* GeSiN2O in P21, under biaxial strain of +1.5% in the (100) plane: PBE ΔE vs. the undeformed cell 3.994 meV/atom, half-trace of the in-plane stress tensor (compression negative) 3.389 GPa
* ordered Sn0.5Ge0.5O2 in P2/c, +2% biaxial strain parallel to (001), zero out-of-plane strain: PET-MAD-S 1.6 (machine-learned potential) ΔE vs. the undeformed cell 12.42 meV/atom, half-trace of the in-plane stress tensor (compression negative) 8.994 GPa